vacancy on a Si site near the interface of pseudomorphic Ge on (001) Si, 0.7 Å into the Si from interface 1, at a site bonded to 2 Ge + 2 Si
functional: r²SCAN
remark: one site in one model; shallow levels aren't counted; a nearby site is lower; a lower state of another sort isn't counted
stable charge state throughout the Ge band gap: -2 e

substitutional Sb on a threefold-coordinated Ge site with three Ge neighbors near the GeO2/Ge(001) interface, 1.4 Å into the Ge from interface 2
functional: r²SCAN
remark: one site in one model; shallow levels aren't counted
stable charge state throughout the Ge band gap: 0.00 e